compound; space group; system; method; nearest-neighbour Sb–Se distance, charge state +3 [Å]; displacement of Sb from the lattice site in charge state +3 [Å]; nearest-neighbour Sb–Se distance, charge state +2 [Å]; displacement of Sb from the lattice site in charge state +2 [Å]; nearest-neighbour Sb–Zn distance, charge state +1 [Å]; displacement of Sb from the lattice site in charge state +1 [Å]
MgZnSe2; P-4m2, #115; antimony at the selenium position, alloy with ordered site occupancies; HSE06 hybrid DFT; 2.59; 1.71; 2.64; 0.94; 2.62; 0.60